First-principles data

| compound | system | method | remark | a_iso(⁹¹Zr) [MHz] |
|---|---|---|---|---|
| monoclinic zirconium dioxide | gallium dopant on a zirconium site neighboring an oxygen-site vacancy (GaZr–VO), charge 0, spin 1/2, on the O site with 3 Zr at a mean 2.09 Å, about C1 symmetry, nucleus: Zr with 7 O at 2.06 to 2.29 Å, 3.4 Å from the atom with the most spin | DD-PBE0 on HSE06 geometries | hardly checked against measurements for such a metal; this charge is never the stable one; much of the isotropic part may be the PAW potential's error; the isotropic part is numerically unsure by about 3 MHz; the orbital term is left out, and may be large; the isotropic part lacks core polarization | -9.65 |